Formula  Space group  Case  Functional  Remark  Formation energy [eV]
ordered Ge0.5Si0.5O2  P21/c, #14  neutral Si-on-Ge antisite defect, 36-atom supercell, referenced to the pure elements  AM05  doubtful: it includes the strain energy of another functional's geometry  -3.09